DFT results

crystal, symmetry, case, theory, calculated E_g^dir [eV], experiment
NaHF2, R-3m, -, HSE06@PBE, 9.091, -
La2Y2N3F3, "Pm, No. 6", -0.8% uniaxial strain along [001], DFT-PBE, 2.425, -
rutile-type calcium dibromide, "P42/mnm, No. 136", -, HSE06@PBE, 5.816, -
Pb2HfTiO6, P4/mmm, at 2 GPa, DFT-PBE, 1.684, -
In3GaSe4, "P3m1, No. 156", -1% biaxial strain in the (0001) plane, PBEsol+D3(BJ), 0.426, -
HgZnC2O6, "R-3, No. 148", -, HSE06@PBE, 4.132, -
weberite-type Y3TaO7, "C2221, No. 20", -, GLLB-SC, 6.139, -
gallium(III) arsenide, "F-43m, No. 216", on the lattice of GaP, revPBE, 0.990, "unstrained GaAs (F-43m): band gap = 1.42 eV (300 K, bulk)"